First-principles data

Ir6CoGa5 [Immm] / DFT (LDA) (remark: doubtful: it includes the strain energy of another functional's geometry) / energy of formation: -0.29 eV per atom
orthorhombic Al2SiO5 [No. 58], In_Si center, 1 out of 4 / TASK / net spin moment of the cell: 0.999 μB / largest spin moment on one atom: 0.488 μB
monoclinic Pb3Cd3S4Se2 [No. 8] / r2SCAN0 / calculated widest gap near the Fermi level: 2.577 eV / calculated gap between filled and empty levels: 2.577 eV
rhombohedral Ti4Co7Ge3Si3 [No. 160], Ge_Co^{×} center (6-fold site), 34-atom supercell, referenced to the pure elements / DFT (LDA) (remark: doubtful: it includes the strain energy of another functional's geometry) / defect formation energy: 4.01 eV
orthorhombic In2GaAsSb2 [No. 22] / DFT-r2SCAN / volume: 24.6 Å³ per atom
monoclinic At2Br [No. 5], 2D sheet, 3-layer stack / HSE06+D3(BJ) / calculated smallest direct gap: 1.617 eV
monoclinic Sr3Pt7Au2 [No. 12], V_Pt^{×} center (6-fold site), periodic cell with 36 atoms / DFT-r2SCAN / density of states within about 0.4 eV of the Fermi level: 0.445 states/eV per atom
orthorhombic Hf2TaNbGe2 (100) [No. 71], t_film = 7.6 Å / r2SCAN+SOC / density of states within about 0.2 eV of the Fermi level: 1.005 states/eV per atom
rhombohedral RbScIn2Cl6 [No. 146], Sc_In^{×} center (site 2 of 2), periodic cell with 40 atoms / DFT-PBEsol / calculated widest gap near the Fermi level: 2.891 eV / calculated gap between filled and empty levels: 0.000 eV
tetragonal Ti3InAl2 (110) [No. 123], t_film = 4.0 Å / DFT-HSE06 (remark: doubtful: it includes the strain energy of another functional's geometry) / surface energy: 1.74 J/m²
Mg3La2Zn3 [R3m], (11-20) surface, 12.5 Å film / SG4 / density of states within about 0.2 eV of the Fermi level: 0.646 states/eV per atom
tetragonal MnPd14Ga [No. 123], Cd_Pd center (site 2 of 5), 1 out of 28 / DFT-r2SCAN (remark: doubtful) / net spin moment of the cell: 12.95 μB
tetragonal SrSnS2F (100) [No. 129], t_film = 5.8 Å / r2SCAN+SOC / density of states within about 0.2 eV of the Fermi level: 0.328 states/eV per atom
monoclinic In2Ga2S3Se [No. 8], 2D sheet, 2-layer stack / HSE06@PBE (remark: doubtful) / ionization potential: 6.49 eV
rhombohedral CoPdSi4 [No. 166], Si_Co^{×} center, periodic cell with 24 atoms / OFR2 / density of states within about 0.4 eV of the Fermi level: 0.289 states/eV per atom
orthorhombic BeZn2S3 (010) [No. 44], t_film = 16.5 Å / DFT-HSE06 / calculated smallest direct gap: 4.030 eV